## the reaction cyclo[C(CH2CH3)(SiCl3)CHCHCHCH]* → cyclo[C(CH2CH3)(SiCl2)CHCHCHCH]* + Cl* on Ni/Si-terminated NiSi(010) (axes b < a < c)
rev-vdW-DF2 results
TS Si···Cl distance (bond cleavage): 2.35 angstrom
rigid-slab imaginary frequency at the first-order saddle point, given as a positive number: 112 cm⁻¹
net QTAIM charge on the adsorbate in the transition state: -1.56 e
ZPE difference between transition state and initial state: -0.05 eV

## reaction Si₂Cl₆* → SiCl₂SiCl₃* + Cl* on Si-terminated Mo₃Si(110) precovered with 7.4 Cl per nm², 1.35 nm² of surface per periodic cell
rev-vdW-DF2 results
remark: the barrier may be too high, as the path starts above the reactants' lowest state; the layer rearranges into a higher form than its reference, and a lower one may exist
TS Si···Cl distance (bond cleavage): 2.31 angstrom
rigid-slab imaginary frequency at the first-order saddle point, given as a positive number: 86 cm⁻¹
net QTAIM charge on the adsorbate in the transition state: -0.26 e
ZPE difference between transition state and initial state: -0.02 eV

## reaction SiCl₄* → SiCl₃* + Cl* on Ni-terminated δ-Ni₂Si(100) (axes b < a < c) precovered with 5.7 CO per nm², 1.05 nm² of surface per periodic cell
rev-vdW-DF2 results
remark: the layer rearranges into a higher form than its reference, and a lower one may exist
TS Si···Cl distance (bond cleavage): 2.12 angstrom
rigid-slab imaginary frequency at the first-order saddle point, given as a positive number: 120 cm⁻¹
net QTAIM charge on the adsorbate in the transition state: -0.05 e
ZPE difference between transition state and initial state: -0.01 eV